Simulation summary

We ran transition-state theory on optB88-vdW//r2SCAN+rVV10 on the reaction CoCp(CO)2 → Co(C5H5)(CO)* + CO (CoCp(CO)2 = dicarbonyl(cyclopentadienyl)cobalt) at a full inhibitor layer of acetic acid (bound by AcOH + OH* → C2H3O2* + H2O; 3.4 per nm²) on amorphous SiO2 with 4.1×10¹⁴ OH/cm² (lateral cell area 1.45 nm², under 10 Pa of gas) (remark: not checked against measurements; from a constrained structure, not a true saddle; one patch of a glass that a learned potential made; the slab has a lower form; with estimated vibrations) and found that its log10 of the net rate per site in s⁻¹, ignoring competing reactions (150 °C) is -19.0, its log10 of the net rate per site in s⁻¹, ignoring competing reactions (250 °C) is -15.3 and its log10 of the net rate per site in s⁻¹, ignoring competing reactions (350 °C) is -12.8.

We ran RPBE//r2SCAN+rVV10 on the reaction MoF6 → MoF5* + F* on (2×1)-O/Mo(110) with 1/2 ML of O at 3-fold sites (cell footprint 1.12 nm²) (remark: r2SCAN+rVV10 missed its lab check on barriers; from a constrained structure, not a true saddle; includes a rearrangement of the surface; its electronic state is in doubt) and found that its activation barrier (from the adsorbed state) is 0.56 eV.

We ran r2SCAN+rVV10 on tetrakis(dimethylamido)hafnium adsorbed on a full inhibitor layer of aniline (bound by aniline + OH* → C6H6N* + H2O; 3.3 per nm²), less one molecule per cell, on hydroxylated hexagonal La2O3(0001) slab with a surface OH concentration of 10.0 nm⁻² (cell footprint 1.20 nm²) (remark: not checked against measurements; the slab has a lower form; the surface has many forms, and lower ones may exist) and found that its molecular adsorption energy (negative if bound) is -0.92 eV.

When the reaction Mo(CO)6 → Mo(CO)5* + CO on aminated monoclinic HfO2(001) with 3.8 × 10¹⁴ cm⁻² bridging NH2 and 3.8 × 10¹⁴ cm⁻² bridging OH (lateral cell area 1.06 nm², under 10 Pa of gas) is calculated with transition-state theory on HSE06-D3(BJ)//r2SCAN+rVV10 (remark: r2SCAN+rVV10 missed its lab check on sticking probabilities; the slab has a lower form), the Arrhenius activation energy of the reaction from the adsorbed state (250 °C) is 1.32 eV, the log10 of the rate constant of the reaction from the adsorbed state in s⁻¹ (250 °C) is 0.3, the log10 of the reverse rate constant in s⁻¹ (250 °C) is 7.8 and the log10 of the reaction probability per collision (250 °C) is -10.4.

When H2 adsorbed on hydroxylated monoclinic ZrO2(-111), with 4.5 bridging OH per nm², carrying the product of O-H* + Mo(MeCp)(CO)2(NO) → O-Mo(CO)2(NO)* + MeCpH (lateral cell area 1.33 nm², under 10 Pa of gas) is calculated with transition-state theory on rev-vdW-DF2//r2SCAN+rVV10 (remark: not checked against measurements; the reference surface relaxed to a lower form), the log10 of the equilibrium fractional coverage by the intact molecule, ignoring reactions (250 °C) is -7.1.

We ran transition-state theory on r2SCAN+rVV10 on the reaction O-H* + HfCl4 → O-HfCl3* + HCl at a full inhibitor layer of trimethoxy(propyl)silane (bound by Si(nPr)(OMe)3 + H* → SiC5H13O2* + CH4O; 2.0 per nm²), less one molecule per cell, on amorphous WO3 with 4.1 OH per nm² (a model of tungsten's native oxide) (1.46 nm² cell, gas at 10 Pa) (remark: not checked against measurements; an unconfirmed saddle; one patch of a glass that a learned potential made; other bonds change too; with estimated vibrations) and found that its log10 of the net rate per site in s⁻¹, ignoring competing reactions (150 °C) is -2.7, its log10 of the net rate per site in s⁻¹, ignoring competing reactions (250 °C) is 0.3 and its log10 of the net rate per site in s⁻¹, ignoring competing reactions (350 °C) is 1.5.

We ran transition-state theory on rev-vdW-DF2//r2SCAN+rVV10 on the reaction acetone → acetone* (bound by its C and its O, with one of the surface's OH pulled off it and onto the C in the product's settled form) on amorphous Al2O3 with 7.2 OH per nm² (1.11 nm² cell, gas at 10 Pa) (remark: this method missed its lab check on sticking probabilities; a lower path may exist; includes a surface proton's move; one patch of a glass that a learned potential made; the slab has a lower form) and found that its Arrhenius activation energy of the reaction from the adsorbed state (250 °C) is 1.10 eV, its log10 of the rate constant of the reaction from the adsorbed state in s⁻¹ (250 °C) is 1.4 and its log10 of the forward rate per site in s⁻¹, ignoring the reverse reaction (250 °C) is -3.3.

When the reaction [C6H6N]* + Hf(NMe2)4 → NMe2* + [C6H6N]Hf(NMe2)3 (Hf(NMe2)4 = tetrakis(dimethylamido)hafnium) at a full inhibitor layer of aniline (bound by aniline → C6H6N* + ½ H2; 3.5 per nm²), less one molecule per cell, on (2×1)-O/W(110) with 1/2 ML of O at 3-fold sites (cell footprint 1.70 nm²) is calculated with r2SCAN+rVV10 (remark: not checked against measurements; from a constrained structure, not a true saddle), the transition-state energy (relative to the separated reactants) is 0.80 eV and the activation barrier (from the adsorbed state) is 1.94 eV.

When the initial uptake of tetraisopropoxohafnium with no inhibitor on Co(0001) (clean) vs. a-SiO2 (4.1 OH nm⁻²) (precursor partial pressure 10 Pa) is calculated with transition-state theory on r2SCAN+rVV10 (no better than guessing on published processes) (remark: this method missed its lab check on sticking probabilities; first steps on ideal surfaces, not a film's selectivity; one patch of a glass that a learned potential made; the slab has a lower form; this approach missed its lab check on selectivity; uptake on Co(0001) may be too high), the log10 of the uptake rate on Co(0001) over that on SiO2 (150 °C) is 0.0, the log10 of the uptake rate on Co(0001) over that on SiO2 (250 °C) is 0.0 and the log10 of the uptake rate on Co(0001) over that on SiO2 (350 °C) is 0.0.

We ran r2SCAN+rVV10 on (cyclopentadienyl)tris(dimethylamido)hafnium adsorbed on a full inhibitor layer of isopropanol (bound by iPrOH → C3H7O* + ½ H2; 3.4 per nm²), less one molecule per cell, on Cu(111) (clean surface) (cell footprint 1.48 nm²) and found that its shortest distance from the molecule's H to the surface's Cu is 2.64 Å, its height of the precursor's Hf above the undisturbed layer's top heavy atom is 2.4 Å and its net Bader charge of the adsorbed molecule is -0.03 e.

When the reaction Hf(NMe2)4 → C8H23HfN4* + H* (by C-H scission; Hf(NMe2)4 = tetrakis(dimethylamido)hafnium) at a full inhibitor layer of (dimethylamino)dimethyl(octyl)silane (bound by SiMe2(nOct)(NMe2) → SiC12H28N* + ½ H2; 1.9 per nm²), less one molecule per cell, on bare Ru(0001) (1.57 nm² cell) is calculated with r2SCAN+rVV10 (remark: an unconfirmed saddle; the inhibitors move aside, over an unknown barrier; the reference layer relaxed to a lower form), the Bader charge of the reacting Ru atom at the transition state is 0.06 e, the Bader charge of the reacting C atom at the transition state is 0.32 e and the Bader charge of the reacting H atom at the transition state is -0.13 e.

When the reaction Ru(PhEt)(Et-chd) → Ru(PhEt)* + Et-chd (with further changes of bonds; Ru(PhEt)(Et-chd) = (1-ethyl-1,4-cyclohexadiene)(ethylbenzene)ruthenium) on OH-passivated 4H-SiC(0001) (one Si–OH bond per topmost Si) (cell footprint 0.98 nm²) is calculated with rev-vdW-DF2//r2SCAN+rVV10 (remark: r2SCAN+rVV10 missed its lab check on barriers; a lower path may exist; from a constrained structure, not a true saddle; on the hexagonally stacked one of this polytype's two terraces), the transition-state energy (relative to the separated reactants) is 2.05 eV.

When the reaction [C6H12BO2]* + Ru(tmm)(CO)3 → [C6H12BO2]Ru(tmm)(CO)2* + CO (Ru(tmm)(CO)3 = tricarbonyl(trimethylenemethane)ruthenium) at a full inhibitor layer of pinacolborane (bound by HBpin + H* → BC6H12O2* + H2; 1.7 per nm²) on amorphous Si3N4 with 4.3 NH2 and 4.3 NH per nm² (1.16 nm² cell, gas at 10 Pa) is calculated with transition-state theory on optB88-vdW//r2SCAN+rVV10 (remark: not checked against measurements; its edge-sharing tetrahedra may be unusually reactive; one patch of a glass that a learned potential made; the slab has a lower form; with estimated vibrations), the log10 of the net rate per site in s⁻¹, ignoring competing reactions (150 °C) is -16.2, the log10 of the net rate per site in s⁻¹, ignoring competing reactions (250 °C) is -13.1 and the log10 of the net rate per site in s⁻¹, ignoring competing reactions (350 °C) is -11.0.

When the reaction TiCl4 → TiCl3* + Cl* at a full inhibitor layer of acetylacetone (enol) (bound by Hacac → C5H7O2* + ½ H2; 3.4 per nm²), less one molecule per cell, on bare TiN(100) slab (lateral cell area 1.78 nm², under 10 Pa of gas) is calculated with transition-state theory on r2SCAN+rVV10 (remark: not checked against measurements; from a constrained structure, not a true saddle; the rate leaves out the wait in a deeper state, so may be far too fast; the top may be a constrained point on the way into the layer; with estimated vibrations), the log10 of the reverse rate constant in s⁻¹ (250 °C) is -10.2.

When Mo(CO)6 adsorbed on Ta(110) (clean surface) (cell footprint 1.23 nm²) is calculated with r2SCAN+rVV10 (remark: a bond of the adsorbed molecule is much longer than in the gas), the shortest distance from the molecule's C to the surface's Ta is 2.07 Å, the shortest distance from the molecule's Mo to the surface's Ta is 2.81 Å, the shortest distance from the molecule's O to the surface's Ta is 2.18 Å, the elongation of the molecule's most stretched C-O bond on adsorption is 22 % and the net Bader charge of the adsorbed molecule is -4.81 e.

We ran r2SCAN+rVV10 on the reaction EtOH → OEt* + H* (by O-H scission, with the H going to the surface's N; EtOH = ethanol) on bare cubic TaN(100), distorted (1.54 nm² cell) (remark: not checked against measurements; a structure isn't fully relaxed; the ideal slab's distortion is peculiar to this cell) and found that its reaction energy (from the separated reactants to the adsorbed products) is -1.93 eV.